At the LDA level, a sheet of Mn2VSbTe5 [No. 156] (layer number N = 1) shows a density of states within about 0.2 eV of the Fermi energy of 0.700 states/eV per atom, a spin polarization near the Fermi level of 44.86 % and a maximum spin magnetic moment on a single atom of 4.126 μB.

According to PBE, a (11-20)-oriented surface of lithium fluoride Li2F [No. 164] (4.3 Å thick film) has a density of states within about 0.2 eV of the Fermi energy of 0.244 states/eV per atom.

According to WC, an intermetallic CoPd2Ni3(010) slab [No. 38] (7.5 Å thick film) has a density of states within about 0.2 eV of the Fermi energy of 1.503 states/eV per atom, a spin polarization near the Fermi level of -84.28 % and a maximum spin magnetic moment on a single atom of 2.078 μB.

According to PBE, a (110) film of tantalum carbide (thickness ~8 Å, Nb replacing the outermost Ta atoms) (remark: doubtful) has a density of states within about 0.2 eV of the Fermi energy of 0.479 states/eV per atom.

According to r²SCAN, a (10-11)-oriented surface of tin arsenide Sn4As3 [No. 166] (7.0 Å thick film) has a density of states within about 0.2 eV of the Fermi energy of 0.281 states/eV per atom.

According to PBE, a (110) film of intermetallic RuNiAl2 (thickness ~10 Å, Si replacing the outermost Al atoms) has a density of states within about 0.2 eV of the Fermi energy of 0.294 states/eV per atom.

At the PBE+D3(BJ) level, the (010) surface of AgCuS2 [P21/c] (7.2 Å film) shows a density of states within about 0.2 eV of the Fermi energy of 0.572 states/eV per atom.

According to RPBE, a (11-20) film of TaN (about 7 Å thick, with V for the outermost Ta) has a density of states within about 0.2 eV of the Fermi energy of 0.295 states/eV per atom, a spin polarization near the Fermi level of 22.02 % and a maximum spin magnetic moment on a single atom of 1.285 μB.

According to PBEsol, a (11-20)-oriented surface of strontium manganese arsenide SrMn2As2 [No. 164] (5.9 Å thick film) (remark: not the ground state) has a density of states within about 0.2 eV of the Fermi energy of 0.596 states/eV per atom, a spin polarization near the Fermi level of 26.41 % and a maximum spin magnetic moment on a single atom of 2.696 μB.

At the PBE level, a (100)-oriented surface of tungsten rhenium cobalt phosphide WReCo2P2 [No. 31] (7.6 Å thick film) (remark: doubtful: the average over energy may be far from the value at the Fermi level itself, and can even change the other way) shows a density of states within about 0.2 eV of the Fermi energy of 0.954 states/eV per atom.

According to LDA, a (010)-oriented surface of rubidium potassium rhenium arsenide RbKRe4As4 [No. 12] (7.9 Å thick film) has a density of states within about 0.2 eV of the Fermi energy of 0.755 states/eV per atom.

At the r²SCAN level, an ordered Ta0.5Nb0.5P(11-20) slab [No. 187] (6.6 Å thick film) shows a density of states within about 0.2 eV of the Fermi energy of 0.501 states/eV per atom.

At the PBEsol level, the (001) surface of GdN [Fm-3m] (4.9 Å film) shows a density of states within about 0.2 eV of the Fermi energy of 0.028 states/eV per atom, a spin polarization near the Fermi level of 87.78 % and a maximum spin magnetic moment on a single atom of 6.897 μB.

At the PBE+SOC level, intermetallic AuSn2 [No. 225] shows a density of states within about 0.2 eV of the Fermi energy of 0.513 states/eV per atom and a ⟨vF⟩ of 9.288 10⁵ m/s.

According to LDA, 1T-chromium ditelluride [No. 164] has a density of states within about 0.2 eV of the Fermi energy of 0.540 states/eV per atom, a ⟨vF⟩ of 4.807 10⁵ m/s, a spin polarization near the Fermi level of 54.61 % and a maximum spin magnetic moment on a single atom of 2.561 μB.

According to PBEsol, a δ-hafnium nitride(001) slab (4.5 Å thick film) has a density of states within about 0.2 eV of the Fermi energy of 0.454 states/eV per atom.